Computed values

| Compound | Symmetry | Case | experiment | Method | Remark | Surface energy per unit area [J m-2] |
|---|---|---|---|---|---|---|
| LaZnGa3 intermetallic | I4mm | (100) facet | - | r²SCAN | - | 0.94 |
| nickel zinc silicide (Ni2ZnSi2) | P-3m1 | (02-21) facet, nonmagnetic calculation | - | r²SCAN | - | 1.51 |
| calcium cadmium zinc selenide (CaCd2ZnSe4) | I-4 | (110) facet | - | r2SCAN+rVV10 | - | 0.50 |
| anhydrite III (calcium sulphate) | P6222 | (11-20) facet | - | r²SCAN | - | 0.44 |
| A15 V3Co | - | (321) facet, nonmagnetic calculation | - | r²SCAN | - | 3.28 |
| Ba2Sr6MnTi7O24 | Cmm2 | (001) surface | - | r2SCAN+U | may be polar | 1.16 |
| Cu1 Ga1 Se4 Si1 | I-4 | (110) facet | - | r²SCAN | - | 0.47 |
| Cu13Si2 | P-1 | (031) surface | - | r2SCAN+rVV10 | - | 1.64 |
| indium titanium nitride (InTi4N3) | P63/mmc | (10-12) facet | - | r²SCAN | - | 1.94 |
| dysprosium iridium silicide (DyIr2Si2) | I4/mmm | (103) facet | - | r²SCAN | - | 1.89 |
| scandium hafnium selenide (Sc2HfSe4) | Cmmm | (110) facet | - | r²SCAN | - | 0.69 |
| SrPt2Cd4 intermetallic | P42/mnm | (221) facet | - | r2SCAN+rVV10 | - | 1.09 |
| manganese iron sulfide (Mn3FeS6) | R-3 | (0001) facet | - | r²SCAN | - | 0.43 |
| dipotassium trisulfide | Cmc21 | (111) facet | - | r²SCAN | - | 0.24 |
| Ga2Se2S | Imm2 | (130) surface | - | r2SCAN+rVV10 | - | 0.54 |
| titanium molybdenum carbide (Ti2Mo2C3) | C2/m | (201) facet | - | r²SCAN | - | 2.45 |
| titanium gallium boride (Ti5Ga3B) | P63/mcm | (0001) facet | - | r²SCAN | - | 2.05 |
| lutetium cobalt phosphide (Lu2Co12P7) | P-6 | (11-21) facet | - | r²SCAN | - | 2.06 |
| Po1 Si1 Zr1 | P4/nmm | (001) facet | - | r²SCAN | - | 0.06 |
| Sr2SbCl | R-3m | (10-14) surface | - | r²SCAN | - | 0.35 |
| HfMoSi | Pnma | (101) surface | - | r2SCAN+rVV10 | - | 2.78 |
| magnesium aluminum oxide spinel | - | (100) facet | MgAl2O4 (spinel, Fd-3m): mean surface energy 1.8 J/m² (surface enthalpy, average over faces, derived indirectly, oxide melt solution calorimetry) | r2SCAN+rVV10 | - | 1.59 |
| tetragonal tungsten bronze Sr3Nb5O15 | - | (001) facet | - | r²SCAN | - | 1.13 |
| AgCuZnSnTe4 | I-4 | (123) surface | - | r2SCAN+rVV10 | - | 0.49 |